{"compound": "MoWN2", "space_group": "P-6m2", "system": "2 + 2 superlattice", "method": "DFT (r2SCAN)", "average volume per atom [Å^3/atom]": 10}
{"compound": "BaSrMg2P2H2", "space_group": "P3m1", "system": "2 + 2 superlattice", "method": "TASK", "directionally averaged hole effective mass (harmonic mean) [m0]": 0.784}
{"compound": "chalcopyrite ZnSiAs2", "space_group": "I-42d", "method": "hybrid DFT (HSE06)", "average volume per atom [Å^3/atom]": 22}
{"compound": "Pt2Pd2Ni2AlGa", "space_group": "Pmmm", "system": "1 + 1 superlattice", "method": "OFR2", "net magnetic moment μ [μB/atom]": 0.2}